Simulation summary

| compound | space group | theory | direct absorption onset at α = 1 μm⁻¹ [eV] | calculated energy difference ΔE (absorption onset minus band gap) [eV] | direct absorption onset at α = 10 μm⁻¹ [eV] | 589 nm absorption coefficient due to k-conserving transitions [per μm] | ideal solar cell efficiency η (thickness L = 0.5 μm, direct absorption) [%] |
|---|---|---|---|---|---|---|---|
| ZrPb₂F₈ | #62 | r²SCAN shifted to the HSE06 gap | 7.00 | 0.01 | 7.01 | 0.00 | 0.0 |
| Cu2(OH)3Cl | Pnma | r²SCAN shifted to the HSE06 gap | 3.82 | 0.11 | 4.41 | 0.00 | 0.2 |
| AcI₂F | #160 | r²SCAN+rVV10 shifted to the HSE06 gap | 4.36 | 0.08 | 5.30 | 0.00 | 0.0 |
| Ga₁₀PtSr₃O₂₀ | #12 | r²SCAN shifted to the HSE06 gap | 4.72 | 0.94 | 5.63 | 0.00 | 0.0 |
| PaBaRbO₄ | #107 | r²SCAN shifted to the HSE06 gap with spin–orbit coupling | 5.19 | 0.44 | 6.07 | 0.00 | 0.0 |
| WFe₂Ba₃O₉ | #164 | r²SCAN+U shifted to the HSE06 gap | 3.83 | 0.13 | 3.99 | 0.00 | 0.2 |
| Pb₆O₁₀B₃F | #57 | r²SCAN shifted to the HSE06 gap | 4.05 | 0.20 | 4.52 | 0.00 | 0.1 |
| Na₂PbC₂O₆ | #148 | r²SCAN shifted to the HSE06 gap | 4.91 | 0.18 | 5.06 | 0.00 | 0.0 |
| NaFe3(SO4)2(OH)6 | C2 | r²SCAN+U shifted to the HSE06 gap | 3.69 | 0.05 | 4.35 | 0.00 | 0.6 |
| AuF3 | P6122 | r²SCAN+rVV10 shifted to the HSE06 gap | 3.62 | 0.08 | 3.66 | 0.00 | 0.8 |
| PuYbO₄ | #166 | r²SCAN shifted to the HSE06 gap | 3.35 | 0.79 | 4.04 | 0.00 | 1.9 |
| In₃MnRb₃Br₈ | #166 | r²SCAN+U+rVV10 shifted to the HSE06 gap | 3.85 | 0.43 | 4.25 | 0.00 | 0.2 |
| BePbF₄ | #62 | r²SCAN shifted to the HSE06 gap with spin–orbit coupling | 6.34 | 0.07 | 6.54 | 0.00 | 0.0 |
| ordered Ba₀.₅Ca₀.₅Br₂ | #13 | r²SCAN+rVV10 shifted to the HSE06 gap | 5.84 | 0.10 | 6.25 | 0.00 | 0.0 |
| Fe₂NiBr₆Cl₂ | #147 | r²SCAN+U+rVV10 shifted to the HSE06 gap | 2.90 | 0.29 | 2.99 | 0.00 | 5.1 |
| PdCdF₄ | #140 | r²SCAN shifted to the HSE06 gap | 3.51 | 0.14 | 6.78 | 0.00 | 1.2 |
| VF4 | Pmna | r²SCAN+U+rVV10 shifted to the HSE06 gap | 4.04 | 0.06 | 4.86 | 0.00 | 0.0 |
| NpNa₂K₃O₆ | #12 | r²SCAN shifted to the HSE06 gap with spin–orbit coupling | 3.00 | 0.04 | 4.67 | 0.00 | 3.3 |
| Al(NH3)2F3 | C2/m | r²SCAN+rVV10 shifted to the HSE06 gap | 8.20 | 0.05 | 9.77 | 0.00 | 0.0 |
| Cs2Li2SiSe4 | P-1 | r²SCAN+rVV10 shifted to the HSE06 gap | 3.65 | 0.34 | 4.10 | 0.00 | 0.8 |
| CeKSiS₄ | #4 | r²SCAN+rVV10 shifted to the HSE06 gap | 3.54 | 0.04 | 5.49 | 0.00 | 0.6 |
| N₂S₄O₂ | #2 | r²SCAN+rVV10 shifted to the HSE06 gap | 3.29 | 0.42 | 3.40 | 0.00 | 2.0 |
| 6H-CoBa₃Sb₂O₉ | - | r²SCAN+U shifted to the HSE06 gap | 4.48 | 0.90 | 5.08 | 0.00 | 0.0 |
| LaTa(PO4)2(SO4) | Cc | r²SCAN shifted to the HSE06 gap | 5.07 | 0.29 | 5.30 | 0.00 | 0.0 |
| CaReN3 | C2/c | r²SCAN shifted to the HSE06 gap | 2.98 | 0.15 | 3.10 | 0.00 | 4.6 |
| Rb₄U₃O₁₆As₂ | #11 | r²SCAN shifted to the HSE06 gap | 4.04 | 0.04 | 4.39 | 0.00 | 0.0 |
| V₂BaO₆ | #12 | r²SCAN shifted to the HSE06 gap | 4.08 | 0.16 | 4.29 | 0.00 | 0.0 |
| C₁₅H₁₃NO₅ | #1 | r²SCAN+rVV10 shifted to the HSE06 gap | 3.41 | 0.19 | 4.12 | 0.00 | 1.4 |
| RbB3O5 | C2/c | r²SCAN shifted to the HSE06 gap | 8.48 | 0.87 | 9.11 | 0.00 | 0.0 |
| columbite-type V₂MgO₆ | - | r²SCAN shifted to the HSE06 gap | 3.62 | 0.06 | 3.77 | 0.00 | 0.8 |
| HfZnK₂O₄ | #82 | r²SCAN shifted to the HSE06 gap | 5.51 | 0.82 | 6.36 | 0.00 | 0.0 |
| In₂SrF₆ | #15 | r²SCAN shifted to the HSE06 gap | 4.04 | 0.19 | 4.51 | 0.00 | 0.0 |